Q: What does r2SCAN+rVV10 give for C₈H₂₄Cl₂CuN₄O₈ [P-1]?
A: The elastic constant (C45) is 0.1 GPa, the elastic constant (C46) is -2.1 GPa and the elastic constant (C56) is 3.0 GPa.

Task: estimate the r2SCAN meta-GGA result for CsIrHF6 [P1].
Answer: site moments (Ir) 0.48 μB

Task: estimate the r2SCAN+U result for CoTiF₆ [C2/m].
Answer: gap slope with pressure -19.5 meV/GPa, calculated gap slope with log volume 0.49 eV, calculated least direct gap slope with log volume 0.97 eV, log moment slope with log volume -0.01 and hydrostatic bulk modulus 24.9 GPa

Task: estimate the r2SCAN meta-GGA result for RhPdPtSn [Pmmm].
Answer: states at the Fermi level per eV per atom of its element (Rh 4d) 1.58, states at the Fermi level per eV per atom of its element (Pd 4d) 0.87, states at the Fermi level per eV per atom of its element (Pt 5d) 0.87, states at the Fermi level per eV per atom of its element (Sn 5s) 0.16 and states at the Fermi level per eV per atom of its element (Sn 5p) 0.098

Q: What does r2SCAN meta-GGA give for LaY2Co [Cmcm]?
A: The field gradient Vzz (La) is -8.90 ×10²¹ V/m², the field gradient's asymmetry (La) is 0.80, the quadrupole coupling size (La) is 44.3 MHz, the highest NQR line (La) is 8.84 MHz, the field gradient Vzz (Y) is -2.27 ×10²¹ V/m² and the field gradient's asymmetry (Y) is 0.84.

Task: estimate the r2SCAN meta-GGA result for SrRhAs₂ [Cmcm].
Answer: interband ε2 (3 eV) 7.6 and interband ε2 (5 eV) 7.9

Task: estimate the r2SCAN meta-GGA result for Rb₂InGaF₆ [R-3].
Answer: distance to the next valence band 2.98 eV

Task: estimate the r2SCAN meta-GGA result for Ti₃Ge [I-4].
Answer: nearest neighbours (Ti–Ge) 2.58 Å

Q: What does r2SCAN meta-GGA give for FeAl₅ [I4/mcm]?
A: The electrons per atom (filled shells, Fe 3d) is 7.1, the band centre from the Fermi level (filled shells, Fe 3d) is -1.79 eV, the electrons per atom (filled shells, Al 3p) is 2.1 and the band centre from the Fermi level (filled shells, Al 3p) is -3.73 eV.

Task: estimate the HSE06 hybrid DFT result for TlSr4Fe2O9 [Fmm2].
Answer: calculated band gap 0.00 eV

Q: What does r2SCAN meta-GGA give for Li3PbMnO6 [P1]?
A: The distance to the next valence band of its spin is 0.09 eV.

Task: estimate the r2SCAN+rVV10 result for C8H9N3O3 [P21].
Answer: electrons per atom (filled shells, N 2p) 3.1 and band centre from the valence band top (filled shells, N 2p) -5.94 eV

Q: What does r2SCAN+U give for Fr₂NaNpCl₆ [Fm-3m]?
A: The mean Bader basin volume (Fr) is 44.8 Å³, the mean Bader basin volume (Na) is 9.0 Å³, the mean Bader basin volume (Np) is 20.6 Å³ and the mean Bader basin volume (Cl) is 35.4 Å³.

Task: estimate the HSE06 hybrid DFT result for C₅H₉NO₄ [Ibam].
Answer: calculated band gap 5.18 eV

Task: estimate the r2SCAN+rVV10 result for BaCa₃Ni₂ [C2/m].
Answer: states at the Fermi level 0.68 per eV per atom

Q: What does r2SCAN meta-GGA give for MgRhIrGe [F-43m]?
A: The states at the Fermi level is 0.38 per eV per atom.